DFT results

Compound	Space group	System	Functional	Result	measured
tetragonal Ca2LuCo7P3	I-4m2, tetragonal	-	DFT-PBEsol	total magnetic moment per atom 0.14 Bohr magnetons per atom	-
WMo2Se6	P-6m2	+3% biaxial strain in the (0001) plane	HSE06+D3	strain perpendicular to the (0001) plane -1.033 %	-
orthorhombic LaAuZn	Pnma, orthorhombic	in the unit cell of CaAuZn	hybrid DFT (HSE06)	near-Fermi-level density of states (DOS, window half-width ≈ 0.4 eV) 0.513 states/eV per atom	-
AuIn2	Fm-3m	-	PET-OMAD-S (machine-learned potential)	longitudinal sound speed in the polycrystalline material 2.946 km/s; v_t (polycrystal) 1.226 km/s; Debye temperature derived from elastic moduli 144.6 K	Debye temperature 187 K (CaF2 type, calorimetric, from 1.4-4.2 K heat capacity, low-temperature calorimetry)